Computed values

According to r2SCAN meta-GGA, ScV4Mn5 (space group P4/mmm) has a λ_dip (reflectance) of 480 nm and a minimum reflectance of the dip of 45 %.

According to r2SCAN meta-GGA, Co14NiGe (space group Amm2) has a ΔEf of 0.0 eV/atom.